Calculated properties

Sr4GeSeI2 (#10), in the unit cell of Sr4GeTeI2 by r2SCAN -> softest optical mode frequency at q = 0 (negative if unstable) 36.49 cm-1
hexagonal ZrP (#194) by HSE06 -> calculated bandgap energy 0.00 eV